yttrium antimonide (100)/zinc aluminum telluride (100)
functional: r2SCAN+rVV10
shortest distance across: 3.21 Å
interface dipole: 0.0569 eV